Computed values

DFT-r2SCAN predicts that Zr2Pt2InSb (space group I-42d) has a highest longitudinal piezoelectric constant e of 0.04 C/m2, an effective d$_{33}$ along the optimum direction of 0.3 pC/N, a maximum shear piezoelectric coefficient d of 0.6 pC/N, a magnitude of d$_{h}$ of 0.0 pC/N, a largest longitudinal open-circuit electric field per unit uniaxial stress of 1.7 mV m/N and a maximum k_t² of 0.0 %. DFT-r2SCAN gives rhombohedral Bi$_{2}$MgSnO$_{6}$ (space group R3) a highest longitudinal piezoelectric constant e of 4.36 C/m2, an effective d$_{33}$ along the optimum direction of 71.8 pC/N, a maximum shear piezoelectric coefficient d of 135 pC/N, a magnitude of d$_{h}$ of 28.0 pC/N, a largest longitudinal open-circuit electric field per unit uniaxial stress of 115 mV m/N and a maximum k_t² of 34.6 %.